At the r²SCAN level, an O atom (bonded to 3 In and 1 Zn; 3.79 Å from the defect) at interstitial H (charge +1; as a hydroxyl; nearest metals In at 2.4 Å, In at 2.6 Å, Ga at 2.7 Å, In at 3.1 Å and In at 3.3 Å) in a-InGaZnO (In:Ga:Zn = 2:2:1) (remark: not checked against measurements; a learned potential made the glass; includes a lasting rearrangement of the glass; without the cell's charged background, about 0.2 eV higher per unit of positive charge; with the core hole its sign may differ) shows an initial-state O 1s core-level shift (CLS) from the mean O binding energy in the defect-free film of 0.20 eV and an O 1s BE shift (initial state only, same atom, defective minus pristine) of 0.03 eV.
According to ωB97X-D3(BJ), gaseous MoO(OSiH2OSiH2OSiH2F)F3 has a dipole moment of 3.09 D.
According to r²SCAN, an O atom (bonded to 2 In and 1 Ga; 3.62 Å from the defect) at interstitial H (charge -1; as H on metal; nearest metals Zn at 1.8 Å, In at 1.8 Å, In at 2.8 Å, Ga at 2.9 Å and In at 3.0 Å) in a-InGaZnO (In:Ga:Zn = 4:1:1) (remark: such values missed their lab check; a learned potential made the glass; usually not the lowest form at this charge) has an oxygen-17 quadrupolar coupling C_Q of 5.07 MHz and an asymmetry parameter of the nuclear quadrupole interaction of 0.58.
According to rev-vdW-DF2, SiH2N(C(CH3)(NCH3))(CH3) adsorbed on Ru/Si-terminated CsCl-type RuSi(110) has an adsorbate net charge from Bader charge analysis of -0.09 e, a ΔWF on adsorption, 0.97 nm² per adsorbate of -1.73 eV and a highest harmonic vibrational frequency of the adsorbate of 3096 cm⁻¹.
At the r²SCAN level, the (552)[1-10] symmetric tilt grain boundary in β-Sn (remark: r2SCAN puts another bulk phase lower; may depend on the cell's size; the boundary is a wide layer) shows a nearest-neighbor Sn-Sn distance of 2.93 Å.
At the r2SCAN on r2SCAN+rVV10 geometries level, a surface Mo atom (bonded to 10 Mo, and to C and Al of the adsorbate; 0.1 Å above the adsorbate-free surface's top heavy atom) beside the adsorbed product of the step AlMe2* → AlMe* + Me* (earlier: AlMe3 monomer dissociates at its bond to Me) on adsorbate-free Mo(110) (coverage 0.89 per nm²) (remark: the product may have lower forms) shows a Q_Bader of Mo (ground state) of 0.22 e and a Bader charge of Mo with the core hole (hole charge included) of -0.24 e.
At the vdW-DF2 level, HBr(ads) on clean W(110) (coverage 0.88 per nm², intact) (remark: the same calculation in r2SCAN+rVV10 missed its lab check; at best metastable, as a reacted form is lower in r2SCAN+rVV10) shows an E_ads (negative for stable adsorption) of -0.22 eV.
According to HISS, In-site P near the Al2O3/InP(001) interface with indium-terminated InP (0.9 Å into the InP from interface 1, the upper cation-terminated (001) face of InP against Al2O3, at a site bonded to 3 O + 2 P) (remark: one site in one model; a charge may be bound only by the small cell; the same calculation in HSE06 missed its lab check) has an effective correlation energy U_eff at charge state -1 of 0.67 eV.
According to r2SCAN on r2SCAN+rVV10 geometries, a C atom (in CHO2; bonded to H and 2 O) of reacted HCOOH (split into CHO2 (on Si) and H (on O)) on amorphous SiO2 after drying, with 1.4 free OH/nm² and exposed, strained Si centers (coverage 0.69 per nm²) (remark: one small patch, and a learned potential made the glass; the surface is metastable, as it has a lower form; other products may be lower; less sure, as electrons probably drifted into a level that the hole pulls down) has a Bader charge of C with the core hole (hole charge included) of 0.53 e and a number of electrons gained by the adsorbate on core-hole formation from Bader analysis, which overestimates the charge transfer of 0.18.
At the r2SCAN+rVV10 level, Mg-doped wurtzite ZnO with Mg on 33.3% of cation sites (stress-free, one quasi-random Zn32Mg16O48 cell) (remark: not checked against measurements) shows an electromechanical coupling coefficient k_t² of 12.8 %.
According to r2SCAN+rVV10, SF4(ads) on clean Co(0001) (coverage 1.19 per nm², intact) (remark: at best metastable, as a reacted form is lower in r2SCAN+rVV10) has a minimum S-Co distance between adsorbate S and surface Co of 2.26 Å, a minimum F-Co distance between adsorbate F and surface Co of 2.09 Å and a largest Δd(S-F) on adsorption of 0.132 Å.
According to r2SCAN+rVV10, a surface Rh atom (bonded to 9 Rh, and to Ti of the adsorbate; 0.1 Å above the adsorbate-free surface's top heavy atom) beside the adsorbed product of the step TiCl4 → TiCl3* + Cl* on adsorbate-free Rh(111) (coverage 1.01 per nm²) (remark: the product may have lower forms) has a minimum bond distance r_min(Rh–Rh) of 2.65 Å, a max. Rh-Rh bond distance of 2.77 Å and a d(Rh–Ti_ads) of 2.27 Å.